First-principles data

DFT (r2SCAN) gives RhNaSe2 in R-3m (remark: doubtful) a static permittivity of 15. DFT (PBEsol) gives In2ScN3 in P-3m1 (remark: without LO-TO splitting) a top optical phonon of 586 cm⁻¹. DFT (PBEsol) gives Ag3Cs2H5 in C2/m a volume of 18 Å³ per atom. DFT (r2SCAN) gives GaInY2Se in Cm a volume of 24 Å³ per atom. hybrid DFT (HSE06) predicts that GaIr2Mg in P4/mmm ((100) in-plane biaxial strain of +1.5%, no out-of-plane cell relaxation) has a density of states within about 0.2 eV of the Fermi level of 0.213 states/eV per atom, a mean Fermi velocity of 10.99 10⁵ m/s, an energy relative to the unstrained cell of 9.385 meV/atom and a mean in-plane stress, positive in tension of 6.881 GPa. rev-vdW-DF2+U+SOC predicts that GdPd2In in Immm has a theoretical band gap of 0.0 eV. DFT (PBEsol) predicts that NiCo3V2 in Cmmm has a density of states within about 0.2 eV of the Fermi level of 1.169 states/eV per atom, a shear modulus (Hill average) of 108.1 GPa, a Young's modulus (Hill average) of 284.6 GPa, a Poisson's ratio (Hill average) of 0.317, a longitudinal speed of sound in a polycrystal of 6.830 km/s and a transverse speed of sound in a polycrystal of 3.536 km/s. SevenNet-0 (machine-learned potential) gives YLu5O9 in P31m (remark: without LO-TO splitting) a top optical phonon of 570 cm⁻¹. r2SCAN+D3(BJ) gives Ga2Se5 in C2/m an energy of formation of -0.5 eV per atom. PET-OMAD-S (machine-learned potential) gives Pt5Ga in Cmmm a bulk modulus of 241 GPa. As measured, CoZr2 (I4/mcm) has a band gap of 0 eV (a metal, no gap). HISS gives CoZr2 in I4/mcm a theoretical band gap of 0.0 eV. SCAN+rVV10 gives Sn4SSe2Te in P2/m (remark: doubtful: it includes the strain energy of another functional's geometry) an energy of formation of -0.3 eV per atom. DFT (PBEsol) gives Si6GeC5 in P31m (+1.5% shear, axes [1-100] and [0001]) (remark: without LO-TO splitting) a top optical phonon of 805 cm⁻¹. DFT (r2SCAN) predicts that Pb2Co in I4/mcm has a density of 12.69 g/cm³, a mean distance to the nearest neighbour of 2.836 Å, a lattice constant a of 6.613 Å, a lattice constant c of 5.666 Å and a mean distance from Pb to its 15 nearest neighbours of 3.285 Å. DFT (r2SCAN) predicts that chalcopyrite ZnGeAs2 in I-42d (-1% uniaxial strain along [100]) has an energy relative to the unstrained cell of 0.557 meV/atom and a uniaxial stress, positive in tension of -0.786 GPa. DFT (r2SCAN) predicts that Ta2NbWAg2 in Cmmm has a theoretical band gap of 0.0 eV. DFT (PBEsol) predicts that Sn2CdPbSe4 in C2/m has an energy of formation of -0.5 eV per atom. r2SCAN+rVV10 gives BiNiBaO6 in P312 (same cell size and shape as BaPtBiO6) a density of states within about 0.2 eV of the Fermi level of 0.847 states/eV per atom, a spin polarisation near the Fermi level of -98.11 % and a largest spin moment on one atom of 0.141 μB. DFT (PBEsol) predicts that HfTiGa2 in P4/mmm has a resistivity at 300 K of 19 μΩ cm. EV93 predicts that HfAl2MgO6 in R3 has a theoretical band gap of 5.7 eV. DD-PBE0 gives H5NBr2 in Imm2 (on the lattice of H5NCl2) a theoretical band gap of 7.4 eV. optB88-vdW gives VAu5 in P2/m (+0.75% biaxial strain in the (001) plane) a density of states within about 0.4 eV of the Fermi level of 0.646 states/eV per atom and a largest spin moment on one atom of 2.648 μB. PET-OMat-S (machine-learned potential) predicts that IrNaTe2 in P63/mmc (biaxial ε∥ = +1.5%, (0001) plane) has an energy relative to the unstrained cell of 4.526 meV/atom and a mean in-plane stress, positive in tension of 1.811 GPa. DFT (r2SCAN) gives Rb2LiYF6 in Fm-3m a volume of 15 Å³ per atom.